V₂NbZrGe₂ (#99)
functional: TM
remark: doubtful: the cell isn't fully relaxed
calculated bandgap: 0.00 eV

SnPbK₂As₂ (#156)
functional: HSE12s
calculated bandgap: 0.59 eV

In₂Al₅As₄Bi₃ (#160), lattice parameters set to In₂Al₅As₄Sb₃ values
functional: HSE12
calculated bandgap: 0.00 eV

Hf₃GeO₈ (#71)
functional: TM
calculated bandgap: 2.35 eV

TiCu2Sn (P4/mmm), on the lattice of TiCu2Ge
functional: r2SCAN meta-GGA
calculated bandgap: 0.00 eV

BiBa₂K₂Sb (#115), periodic 1/1 multilayer
functional: B1WC
calculated bandgap: 1.56 eV

VRhSn (F-43m), on the lattice of TaRhSn
functional: r2SCAN meta-GGA
calculated bandgap: 0.63 eV

ScRhH6 (R-3m)
functional: HSE06 hybrid DFT
calculated bandgap: 0.72 eV